DFT results

intergranular B in hcp Ru (Σ7 (0001) twist boundary), interstitial, 0.75 solute atoms per nm² by DFT (r2SCAN) (remark: the solute changed the boundary's structure) → shortest B-Ru distance 2.07 Å, Bader charge of the B solute -0.08 e, expansion normal to the boundary, relative to the clean one 0.06 Å
interstitial B at the Σ3 (112)[1-10] symmetric tilt grain boundary in CsCl-type RuAl, 4.59 solute atoms per nm² by DFT (r2SCAN) → shortest B-Ru distance 1.96 Å, shortest B-Al distance 2.09 Å, Bader charge of the B solute -0.94 e, expansion normal to the boundary, relative to the clean one 0.35 Å